Simulation summary

Within HISS, a H interstitial complexed with O substituting for N in beta-Si3N4 (3-fold Si-coordinated N site, mean distance 1.74 Å, total magnetic moment 1 μB for q = -1 and 0 μB for q = -2, metastable configuration for q = -1) (remark: one charge is never the lowest (negative U); it has rearranged away from the named sites; the pair isn't bound at some charges; this method missed its lab check) is found to have a charge-state transition level (-2/-1) referenced to the VBM of 4.58 eV and a charge-state transition level (-2/-1) under the CBM of 2.05 eV. Within PBEsol ΔSCF on r²SCAN+rVV10 geometries, an N atom (in C6H17HfN3; bonded to 2 C and Hf, and to Hf of the surface; N-C 1.38 to 1.47 Å, N-Hf 2.25 Å, N-surface Hf 2.39 Å) of the adsorbed product of the step O-Hf(NMe2)3* + O → O-Hf(NMe2)2(NMeCH2)* + OH (earlier: Hf(NMe2)4 binds at O-H and loses NMe2 as HNMe2) on monoclinic HfO2(-111) hydroxylated to 2.3 bridged and 2.3 terminal OH groups/nm² (adsorbate coverage of 0.76 per nm²) (remark: not checked against measurements; the product may have lower forms) is found to have a N 1s binding energy shift relative to N bonded to 2 C and one Hf in gas-phase TDMAH of 0.64 eV. Interstitial W in galena (PbS) [Fm-3m] was studied in DD-RSH-CAM (remark: this charge state isn't settled), where its dNN(W–S) at q = +4 equals 2.30 Å and its dNN(W–S) at q = +3 equals 2.30 Å. Within HSE06-D3(BJ)//r²SCAN+rVV10, the reaction O-Ge(OMe)3* + Te(SiMe3)2 → O-Ge(OMe)2(Te(SiMe3))* + SiMe3(OMe) (ligand swap with a co-reactant; following O-H* + Ge(OMe)4 → O-Ge(OMe)3* + MeOH; the grafted Ge is bonded to one O of the surface) on α-cristobalite SiO2(101) surface with 4.9 single silanol groups/nm² (1.63 nm² supercell) (remark: not checked against measurements) is found to have a reactant Ead (negative for exothermic adsorption) of -0.99 eV, an energy of reaction ΔEr (reactants and products both separated) of -1.13 eV, a ΔE_rxn (separated reactants → separated products, best site found) of -1.23 eV, a reaction energy ΔEr before product desorption, referenced to the separated reactants of -1.70 eV and an E_des of the gas-phase product of 0.57 eV. The etch step (*Ge)(*GeH)2GeH + NF2(g) → (*Ge)(*GeH)2Ge• + NHF2(g) (NF2• taking H) on hydrogen-terminated germanium (110) with one Ge-H bond per top-layer atom (1.36 nm² surface cell) was studied in r²SCAN+rVV10 (remark: its k-points omit Γ, so the gap may be too wide), where its E_LUMO of the reacted slab (E_vac = 0, any gas product removed) equals -4.05 eV. solid Sn(S2CNEt2)4 (molecular solid, space group: C2/c, formula units per primitive cell: 2) was studied in rev-vdW-DF2, where its mass density equals 1.575 g/cm3, its unique-axis length equals 15.330 Å and its lowest Γ-point optical phonon wavenumber equals 25 cm^-1. Within DFT-r2SCAN, an O atom (bonded to 2 In and 1 Ga; 2.59 Å from the defect) at an O vacancy holding one H (charge -1; as H on metal; the missing O was bonded to 2 In and 2 Ga; nearest metals Ga at 1.9 Å, In at 2.1 Å, In at 2.2 Å, Ga at 2.3 Å and Ga at 3.6 Å) in amorphous indium gallium oxide with an atomic In:Ga ratio of 1:1 (remark: such values missed their lab check; a learned potential made the glass; metals trap two of the electrons, and in HSE06 such forms are almost never as stable as charge +1) is found to have a NQCC C_Q for ¹⁷O of 5.47 MHz and a η (EFG) of 0.21. The reaction Zn-O + H2 → Zn-H + H-O of one molecule with one Zn-O bond in amorphous phase of Zn2SiO4 (for a single typical 1.94 Å bond, target Zn 4-fold coordinated by O, leaving O attached to 1 Si and 2 Zn at 101° and 134° to the bond) was studied in PBE0-D3(BJ) on r²SCAN+rVV10 geometries (remark: barely checked against measurements; a learned potential made the glass; other bonds change too; probably about 0.2 eV too low, to judge by coupled cluster on molecules; the search is unsure in glasses with a metal; reducing the cations instead may be far more favourable), where its transition state energy ETS (referenced to the free gas and pristine glass) equals 1.68 eV and its reaction barrier measured from the molecule's most stable state beside the bond equals 1.29 eV. A gain peak (mostly the umbrella of CH3 bonded to three Ru) in the infrared difference spectrum (after less before, reacting groups only, field normal to the surface, 20 cm-1 line width) of the step OMe* → O* + CH3* (earlier: OMe is adsorbed alone) on bare Ru(0001) (1.0 nm² cell) was studied in r²SCAN+rVV10 (remark: such values missed their lab check in r2SCAN+rVV10; the product may have lower forms), where its harmonic wavenumber equals 1190 cm^-1. The reaction Sb(CH3)3(g) → Sb(CH3)2* + CH3* (dissociative adsorption; Sb(CH3)2 goes to the Ga atom and CH3 to the As atom) at two bonded surface atoms (bare Ga and bare As) on clean GaAs(111)A-2×2 (1.66 nm² cell) was studied in HSE06-D3(BJ)//r²SCAN+rVV10 (remark: r2SCAN+rVV10 missed its lab check on barriers; a structure isn't fully relaxed), where its forward reaction barrier from the adsorbed state equals 2.74 eV, its ETS − E(separated reactants) equals 1.67 eV and its Ea,rev equals 2.17 eV. A surface Si atom (bonded to 3 Si, and to C of the adsorbate; 1.0 Å below the adsorbate-free surface's top heavy atom) beside intact adsorbed acetylacetone (enol) on (2×2) adatom and rest-atom reconstruction of bare Si(111) (adsorbate coverage of 0.65 per nm²) was studied in r²SCAN+rVV10 (remark: the real surface's full reconstruction is left out; at best metastable, as a reacted form is lower), where its min. Si-Si bond distance equals 2.34 Å, its longest Si–Si bond equals 2.37 Å and its length of the Si-C bond to the adsorbed species equals 2.02 Å. Within harmonic transition-state theory on RPBE//rev-vdW-DF2, CHCOH* dissociation to CHCO* + H* at the (100) surface of rhodium is found to have a log10 of the forward rate constant in s⁻¹ at 200 °C of 3.3, a log10 of the forward rate constant in s⁻¹ at 300 °C of 5.1, a log10 of the forward rate constant in s⁻¹ at 400 °C of 6.4, a log10 kb (s⁻¹ per site, unit coverages) at 300 °C of 4.0 and a log10 of the probability of reaction per surface impingement from the gas at 300 °C of 0.0. Within HSE06 on r²SCAN geometries, an In atom (bonded to 5 O; 3.20 Å from the defect) at an O vacancy (charge 0; the missing O was bonded to 3 In and 1 Zn; nearest metals In at 1.9 Å, Zn at 1.9 Å, In at 2.1 Å, In at 3.2 Å and Zn at 3.5 Å) in amorphous In-Ga-Zn oxide (In:Ga:Zn = 3:2:1) (remark: such values missed their lab check, which had only other elements; a learned potential made the glass; it may ionize in a larger cell) is found to have a C_Q (e²qQ/h) of ¹¹⁵In of 340 MHz. Within r²SCAN-D4//ωB97X-D3(BJ), the reaction of SiHCl2N(CH3)2 with HCl to form SiCl3N(CH3)2 and H2 in the gas phase (remark: the same calculation in ωB97M-V missed its lab check on activation energies) is found to have an activation enthalpy at 298 K relative to the separated reactants on the singlet surface of 128.4 kJ/mol. Within a mean-field microkinetic model on rev-vdW-DF2 (worse than guessing on published processes), thermal ALD of Ir on Ir(100) from Ir(C2H4)2Cp, then N2H4 (doses: 10 Pa for 2 s then 100 Pa for 10 s, with 5 s purges) (remark: this model missed its lab check; the model has no sink for the precursor's carbon, so any that stays limits growth; rests on which adsorbates are assumed to crowd each other; the precursor may go on decomposing, so the real window may end far lower; the film may be impure) is found to have a T_low of the atomic layer deposition window, scanned from 50 to 400 °C of 325 °C. An O atom (bonded to 3 Ga at 1.89 Å) in amorphous In-Ga-Zn oxide (In:Ga:Zn = 1:4:1) (defect-free, quenched sample 6) was studied in r²SCAN with semicore states (remark: such values missed their lab check; a learned potential made the glass), where its NQCC C_Q for ¹⁷O equals 6.23 MHz. An F atom (in ClF, which has no bond to the surface; bonded to Cl) of reacted ClF3 (split into ClF (with no bond to the surface) and 2 × F (on Si)) on 4H-SiC(0001):H (one H on every first-layer Si) (adsorbate coverage of 1.02 per nm²) was studied in r²SCAN ΔSCF on r²SCAN+rVV10 geometries (remark: not checked against measurements; other products may be lower; less sure, as electrons probably drifted into a level that the hole pulls down; a charge-transfer final state, so the main line may lie higher), where its F 1s chemical shift referenced to gas-phase ClF3, mean of 3 F bonded to Cl equals -4.13 eV and its final-state (screening) contribution to the F 1s binding-energy shift relative to F bonded to Cl in gaseous ClF3, averaged over 3 such atoms equals -2.49 eV. Ir substituting for In in ordered In0.25Al0.75P [No. 215] (atomically ordered alloy) was studied in DFT-r2SCAN (remark: this charge state isn't settled), where its dNN(Ir–P) at q = 0 equals 2.33 Å, its displacement of Ir from the lattice site in charge state 0 equals 0.01 Å, its dNN(Ir–P) at q = -1 equals 2.35 Å and its displacement of Ir from the lattice site in charge state -1 equals 0.00 Å. A Zn atom (neighbours O at 1.92, 1.93, 2.01 and 2.04 Å; nearest metal Ga at 2.83 Å) in a-InGaZnO4 model prepared by cooling at 3 K/ps (pristine, quenched model 6) was studied in LAK ΔSCF on r²SCAN geometries (remark: not checked against measurements; a learned potential made the glass), where its Zn 2p chemical shift in binding energy, referenced to the average of all Zn sites in the defect-free film equals -0.21 eV. Within r²SCAN with HSE06 band edges + a polaron self-interaction correction, Li substituting for B in BN [No. 216] (optimal growth conditions for doping, Li at -0.7 eV and B at -1.6 eV on a chemical-potential scale where the pure elements are 0) (remark: not checked against measurements) is found to have a formation energy (charge -1, Fermi level at VBM) of 7.08 eV. Ar trapped at a vacancy of Si in CoSi2 [Fm-3m] was studied in PBEsol on rescaled r²SCAN geometries (remark: not checked against measurements), where its log₁₀(N_vac/N_host) for a trapped Ar fraction of 0.5 at T = 100 °C equals -31.9, its log₁₀(N_vac/N_host) for a trapped Ar fraction of 0.5 at T = 400 °C equals -17.6 and its log₁₀(N_vac/N_host) for a trapped Ar fraction of 0.5 at T = 800 °C equals -10.9. Sr substituting for Zr complexed with C substituting for O in baddeleyite (ZrO2) (charge -1, spin 1/2, on the O site with 3 Zr at a mean 2.09 Å, about C1 symmetry, nucleus: O with 3 Zr at 2.04 to 2.16 Å, 2.73 Å from the atom with the most spin) was studied in r²SCAN on HSE06 geometries (remark: in a test radical the isotropic part was over 25% off the all-electron value), where its isotropic hyperfine interaction with the oxygen-17 nucleus equals -11.1 MHz and its ¹⁷O dipolar hyperfine coupling T (A∥ = a_iso + 2T) equals -4.23 MHz. Within DFT-r2SCAN, an Al vacancy complexed with Sc substituting for Al in AlN (total spin moment of 3 μB in the 0 charge state and 2 μB in the -1 charge state) (remark: the spin is unsure; such values missed their lab check) is found to have an emission bandwidth at 0 K for electron capture by a center of charge 0 of 0.43 eV and a photoluminescence linewidth at 0 K for recombination of a valence-band hole with the defect in charge state -1 of 0.42 eV. the second transition state in the aqueous cleavage of the Ti-N bond of Ti(OH)3-NH2 (a cluster model of the oxidised surface of a nitride of Ti) by H3PO4 (3 further explicit waters, etchant at 1 mol/L, a path on which the metal first binds the new group; at this point: Ti-N breaks and H transfer) was studied in ωB97M-V/SMD//B3LYP-D4, where its Wiberg bond index (WBI) for the Ti-N bond to the departing group equals 0.14, its intrinsic atomic orbital partial charge on the central titanium atom equals 1.47 e and its IAO charge on the leaving N equals -0.85 e.